Calculated properties

According to GGA-PBEsol, KRbY$_{2}$Cd$_{2}$As$_{4}$ (space group Cm, monoclinic) has a shortest Rb–neighbor distance in the first coordination shell of 3.357 Å and a largest Rb–ligand distance in the first coordination shell of 4.255 Å.